We ran DFT (r2SCAN) on Hf2InC MAX phase (space group P63/mmc) and found that its relative increase in electrical resistivity with temperature at 300 K is 0.38 % per K, its 77 K resistivity is 1.9 micro-ohm cm, its 300 K resistivity of a 8 nm line along the most conductive of the three axes is 19 micro-ohm cm, its current-weighted carrier mean free path ℓ (300 K) is 16 nm, its Drude momentum relaxation time at 300 K is 22 fs and its κel at 300 K from the Wiedemann–Franz relation is 59 W m⁻¹ K⁻¹.

We ran DFT (r2SCAN) on Ca1 In4 Rh1 (space group Pmma) and found that its relative increase in electrical resistivity with temperature at 300 K is 0.35 % per K, its 77 K resistivity is 3.6 micro-ohm cm, its 300 K resistivity of a 8 nm line along the most conductive of the three axes is 31 micro-ohm cm, its current-weighted carrier mean free path ℓ (300 K) is 17 nm, its Drude momentum relaxation time at 300 K is 20 fs and its κel at 300 K from the Wiedemann–Franz relation is 40 W m⁻¹ K⁻¹.

We ran DFT (r2SCAN) on B33 ZrNi (space group Cmcm) and found that its relative increase in electrical resistivity with temperature at 300 K is 0.36 % per K, its 77 K resistivity is 4.2 micro-ohm cm, its 300 K resistivity of a 8 nm line along the most conductive of the three axes is 31 micro-ohm cm, its current-weighted carrier mean free path ℓ (300 K) is 7.2 nm, its Drude momentum relaxation time at 300 K is 14 fs and its κel at 300 K from the Wiedemann–Franz relation is 30 W m⁻¹ K⁻¹.

When CsCl-type YCu is calculated with DFT (r2SCAN), the relative increase in electrical resistivity with temperature at 300 K is 0.35 % per K, the 77 K resistivity is 4.0 micro-ohm cm, the 300 K resistivity of a 8 nm line along the most conductive of the three axes is 27 micro-ohm cm, the current-weighted carrier mean free path ℓ (300 K) is 6.2 nm, the Drude momentum relaxation time at 300 K is 8.8 fs and the κel at 300 K from the Wiedemann–Franz relation is 38 W m⁻¹ K⁻¹.

When Au1 Hf1 Pd1 Pt1 (space group I-4m2) is calculated with PBEsol + spin-orbit coupling, the relative increase in electrical resistivity with temperature at 300 K is 0.35 % per K, the 77 K resistivity is 1.6 micro-ohm cm, the 300 K resistivity of a 8 nm line along the most conductive of the three axes is 19 micro-ohm cm, the current-weighted carrier mean free path ℓ (300 K) is 18 nm, the Drude momentum relaxation time at 300 K is 26 fs and the κel at 300 K from the Wiedemann–Franz relation is 82 W m⁻¹ K⁻¹.

When NbW5 (space group Cmmm) is calculated with DFT (r2SCAN), the relative increase in electrical resistivity with temperature at 300 K is 0.37 % per K, the 77 K resistivity is 0.60 micro-ohm cm, the 300 K resistivity of a 8 nm line along the most conductive of the three axes is 16 micro-ohm cm, the current-weighted carrier mean free path ℓ (300 K) is 23 nm, the Drude momentum relaxation time at 300 K is 22 fs and the κel at 300 K from the Wiedemann–Franz relation is 150 W m⁻¹ K⁻¹.

When Heusler MgNi2In is calculated with DFT (r2SCAN), the relative increase in electrical resistivity with temperature at 300 K is 0.35 % per K, the 77 K resistivity is 1.1 micro-ohm cm, the 300 K resistivity of a 8 nm line along the most conductive of the three axes is 17 micro-ohm cm, the current-weighted carrier mean free path ℓ (300 K) is 16 nm, the Drude momentum relaxation time at 300 K is 18 fs and the κel at 300 K from the Wiedemann–Franz relation is 120 W m⁻¹ K⁻¹.

We ran DFT (r2SCAN) on Mg4RuIrGe2 (space group P-6m2) and found that its relative increase in electrical resistivity with temperature at 300 K is 0.35 % per K, its 77 K resistivity is 5.5 micro-ohm cm, its 300 K resistivity of a 8 nm line along the most conductive of the three axes is 31 micro-ohm cm, its current-weighted carrier mean free path ℓ (300 K) is 5.1 nm, its Drude momentum relaxation time at 300 K is 6.4 fs and its κel at 300 K from the Wiedemann–Franz relation is 25 W m⁻¹ K⁻¹.

When Al2 C2 Ta1 Ti3 (space group P3m1) is calculated with DFT (r2SCAN), the relative increase in electrical resistivity with temperature at 300 K is 0.43 % per K, the 77 K resistivity is 1.5 micro-ohm cm, the 300 K resistivity of a 8 nm line along the most conductive of the three axes is 30 micro-ohm cm, the current-weighted carrier mean free path ℓ (300 K) is 11 nm, the Drude momentum relaxation time at 300 K is 23 fs and the κel at 300 K from the Wiedemann–Franz relation is 36 W m⁻¹ K⁻¹.

When VWMo6 (space group P4/mmm) is calculated with PBEsol + spin-orbit coupling, the relative increase in electrical resistivity with temperature at 300 K is 0.39 % per K, the 77 K resistivity is 0.70 micro-ohm cm, the 300 K resistivity of a 8 nm line along the most conductive of the three axes is 18 micro-ohm cm, the current-weighted carrier mean free path ℓ (300 K) is 14 nm, the Drude momentum relaxation time at 300 K is 15 fs and the κel at 300 K from the Wiedemann–Franz relation is 100 W m⁻¹ K⁻¹.

When Ge1 Pd1 Sc1 (space group P-62m) is calculated with DFT (r2SCAN), the relative increase in electrical resistivity with temperature at 300 K is 0.35 % per K, the 77 K resistivity is 8.9 micro-ohm cm, the 300 K resistivity of a 8 nm line along the most conductive of the three axes is 38 micro-ohm cm, the current-weighted carrier mean free path ℓ (300 K) is 3.3 nm, the Drude momentum relaxation time at 300 K is 7.0 fs and the κel at 300 K from the Wiedemann–Franz relation is 15 W m⁻¹ K⁻¹.

We ran DFT-PBEsol on As7 Ca2 Ni12 (space group P-6) and found that its relative increase in electrical resistivity with temperature at 300 K is 0.36 % per K, its 77 K resistivity is 14 micro-ohm cm, its 300 K resistivity of a 8 nm line along the most conductive of the three axes is 53 micro-ohm cm, its current-weighted carrier mean free path ℓ (300 K) is 2.2 nm, its Drude momentum relaxation time at 300 K is 8.7 fs and its κel at 300 K from the Wiedemann–Franz relation is 8.4 W m⁻¹ K⁻¹.

When C36 NbZn2 (space group P63/mmc) is calculated with DFT (r2SCAN), the relative increase in electrical resistivity with temperature at 300 K is 0.37 % per K, the 77 K resistivity is 4.8 micro-ohm cm, the 300 K resistivity of a 8 nm line along the most conductive of the three axes is 78 micro-ohm cm, the current-weighted carrier mean free path ℓ (300 K) is 10 nm, the Drude momentum relaxation time at 300 K is 22 fs and the κel at 300 K from the Wiedemann–Franz relation is 20 W m⁻¹ K⁻¹.

When Pt6 Ti1 Y1 (space group P4/mmm) is calculated with DFT (r2SCAN), the relative increase in electrical resistivity with temperature at 300 K is 0.35 % per K, the 77 K resistivity is 3.1 micro-ohm cm, the 300 K resistivity of a 8 nm line along the most conductive of the three axes is 29 micro-ohm cm, the current-weighted carrier mean free path ℓ (300 K) is 19 nm, the Drude momentum relaxation time at 300 K is 23 fs and the κel at 300 K from the Wiedemann–Franz relation is 44 W m⁻¹ K⁻¹.

When Ho4Rh7Ge6 (space group Im-3m) is calculated with DFT (r2SCAN), the relative increase in electrical resistivity with temperature at 300 K is 0.36 % per K, the 77 K resistivity is 8.1 micro-ohm cm, the 300 K resistivity of a 8 nm line along the most conductive of the three axes is 72 micro-ohm cm, the current-weighted carrier mean free path ℓ (300 K) is 5.0 nm, the Drude momentum relaxation time at 300 K is 12 fs and the κel at 300 K from the Wiedemann–Franz relation is 14 W m⁻¹ K⁻¹.

When Sc4Bi3Se (space group Cmmm) is calculated with DFT (r2SCAN), the relative increase in electrical resistivity with temperature at 300 K is 0.36 % per K, the 77 K resistivity is 5.1 micro-ohm cm, the 300 K resistivity of a 8 nm line along the most conductive of the three axes is 49 micro-ohm cm, the current-weighted carrier mean free path ℓ (300 K) is 8.4 nm, the Drude momentum relaxation time at 300 K is 15 fs and the κel at 300 K from the Wiedemann–Franz relation is 23 W m⁻¹ K⁻¹.